Calculated properties

ZnIn2Se4 (space group P-42m) by PET-OMat-S (machine-learned potential) => c44 26.20 GPa, VRH Poisson's ratio 0.273, speed of sound (longitudinal, polycrystalline) 3.377 km s⁻¹, S-wave velocity of the polycrystalline material 1.888 km s⁻¹, ΘD (elastic) 205.2 K
trigonal TiSnS2Se2 (space group P-3m1, #164) by rev-vdW-DF2 => c44 7.85 GPa, VRH Poisson's ratio 0.268
Mg5HgS2Te4 (space group P3m1) by PET-OMat-S (machine-learned potential) => c44 12.07 GPa, VRH Poisson's ratio 0.353, speed of sound (longitudinal, polycrystalline) 3.687 km s⁻¹, S-wave velocity of the polycrystalline material 1.755 km s⁻¹, ΘD (elastic) 187.5 K
tetragonal In2GaAlSb4 (space group P-4m2, #115) by PET-OMAD-S (machine-learned potential) => c44 30.48 GPa, VRH Poisson's ratio 0.276, empirical Vickers hardness estimate 3.514 GPa, speed of sound (longitudinal, polycrystalline) 3.756 km s⁻¹, S-wave velocity of the polycrystalline material 2.088 km s⁻¹, ΘD (elastic) 218.9 K
cubic CaMgGe (space group F-43m, #216) by PBEsol => c44 25.50 GPa, VRH Poisson's ratio 0.217, speed of sound (longitudinal, polycrystalline) 5.319 km s⁻¹, S-wave velocity of the polycrystalline material 3.196 km s⁻¹, ΘD (elastic) 359.1 K
tetragonal OsGaIn (space group I4mm, #107) by PBEsol => c44 117.6 GPa, VRH Poisson's ratio 0.267, speed of sound (longitudinal, polycrystalline) 4.606 km s⁻¹, S-wave velocity of the polycrystalline material 2.596 km s⁻¹, ΘD (elastic) 340.2 K
tetragonal AgIn3As2Se2 (space group P-4m2, #115) by LDA => c44 26.37 GPa, VRH Poisson's ratio 0.348, speed of sound (longitudinal, polycrystalline) 3.871 km s⁻¹, S-wave velocity of the polycrystalline material 1.869 km s⁻¹, ΘD (elastic) 209.0 K
trigonal NaInZrF6 (space group P312, #149) by PET-MAD-S 1.6 (machine-learned potential) => c44 8.71 GPa, VRH Poisson's ratio 0.365, speed of sound (longitudinal, polycrystalline) 3.255 km s⁻¹, S-wave velocity of the polycrystalline material 1.502 km s⁻¹, ΘD (elastic) 190.2 K
tetragonal Sc3Ni2Zn (space group P4/mmm, #123) by r2SCAN => c44 49.17 GPa, VRH Poisson's ratio 0.298, speed of sound (longitudinal, polycrystalline) 5.611 km s⁻¹, S-wave velocity of the polycrystalline material 3.011 km s⁻¹, ΘD (elastic) 393.3 K
YRhH6 (space group R-3m) by SevenNet-0 (machine-learned potential) => c44 13.32 GPa, VRH Poisson's ratio 0.382, speed of sound (longitudinal, polycrystalline) 4.575 km s⁻¹, S-wave velocity of the polycrystalline material 2.000 km s⁻¹, ΘD (elastic) 325.1 K
CaSc2SnO6 (space group R3) by SevenNet-0 (machine-learned potential) => c44 61.55 GPa, VRH Poisson's ratio 0.314, speed of sound (longitudinal, polycrystalline) 7.095 km s⁻¹, S-wave velocity of the polycrystalline material 3.694 km s⁻¹, ΘD (elastic) 526.0 K
rhombohedral Na4BaBi2 (space group R-3m, #166) by PBEsol => c44 11.42 GPa, VRH Poisson's ratio 0.235, speed of sound (longitudinal, polycrystalline) 2.907 km s⁻¹, S-wave velocity of the polycrystalline material 1.710 km s⁻¹, ΘD (elastic) 177.2 K
tetragonal HfNbRh6 (space group P4/mmm, #123) by PET-OMat-S (machine-learned potential) => c44 163.8 GPa, VRH Poisson's ratio 0.262, speed of sound (longitudinal, polycrystalline) 5.723 km s⁻¹, S-wave velocity of the polycrystalline material 3.250 km s⁻¹, ΘD (elastic) 435.8 K
tetragonal Ta2WMo (space group P4/mmm, #123) by EAM (force field) => c44 108.7 GPa, VRH Poisson's ratio 0.318, speed of sound (longitudinal, polycrystalline) 4.727 km s⁻¹, S-wave velocity of the polycrystalline material 2.440 km s⁻¹, ΘD (elastic) 317.9 K
rhombohedral LiRhSe2 (space group R-3m, #166) by PET-OMAD-S (machine-learned potential) => c44 17.68 GPa, VRH Poisson's ratio 0.324, speed of sound (longitudinal, polycrystalline) 3.894 km s⁻¹, S-wave velocity of the polycrystalline material 1.988 km s⁻¹, ΘD (elastic) 254.5 K
trigonal Rh3CoGa2 (space group P-3m1, #164) by PET-OMat-S (machine-learned potential) => c44 59.98 GPa, VRH Poisson's ratio 0.341, speed of sound (longitudinal, polycrystalline) 5.132 km s⁻¹, S-wave velocity of the polycrystalline material 2.524 km s⁻¹, ΘD (elastic) 353.3 K
rhombohedral BiSb3S2Te4 (space group R3m, #160) by PET-OMat-S+D3(BJ) (machine-learned potential) => c44 20.82 GPa, VRH Poisson's ratio 0.286
hexagonal Zr4MgSiC2 (space group P-6m2, #187) by SevenNet-0 (machine-learned potential) => c44 33.38 GPa, VRH Poisson's ratio 0.337, speed of sound (longitudinal, polycrystalline) 5.430 km s⁻¹, S-wave velocity of the polycrystalline material 2.692 km s⁻¹, ΘD (elastic) 344.5 K
Ba3GaO4F (space group I4/mcm) by SevenNet-l3i5 (machine-learned potential) => c44 38.99 GPa, VRH Poisson's ratio 0.296, speed of sound (longitudinal, polycrystalline) 4.533 km s⁻¹, S-wave velocity of the polycrystalline material 2.439 km s⁻¹, ΘD (elastic) 310.6 K
hexagonal MgRhGa (space group P-62m, #189) by PET-MAD-S 1.6 (machine-learned potential) => c44 52.43 GPa, VRH Poisson's ratio 0.373, speed of sound (longitudinal, polycrystalline) 4.693 km s⁻¹, S-wave velocity of the polycrystalline material 2.111 km s⁻¹, ΘD (elastic) 280.7 K
rhombohedral Ba2SrB2O6 (space group R-3m, #166) by PET-OMAD-S (machine-learned potential) => c44 25.72 GPa, VRH Poisson's ratio 0.313, speed of sound (longitudinal, polycrystalline) 5.062 km s⁻¹, S-wave velocity of the polycrystalline material 2.642 km s⁻¹, ΘD (elastic) 359.1 K
trigonal Ba3Al2WO9 (space group P-3m1, #164) by PET-OMat-S+D3(BJ) (machine-learned potential) => c44 52.74 GPa, VRH Poisson's ratio 0.317, speed of sound (longitudinal, polycrystalline) 5.612 km s⁻¹, S-wave velocity of the polycrystalline material 2.904 km s⁻¹, ΘD (elastic) 415.6 K
ScAgCuIn (space group F-43m) by HISS => c44 71.06 GPa, VRH Poisson's ratio 0.319
rhombohedral KNaLiP (space group R3m, #160) by MACE-MPA-0 (machine-learned potential) => c44 7.56 GPa, VRH Poisson's ratio 0.253, speed of sound (longitudinal, polycrystalline) 4.796 km s⁻¹, S-wave velocity of the polycrystalline material 2.757 km s⁻¹, ΘD (elastic) 305.2 K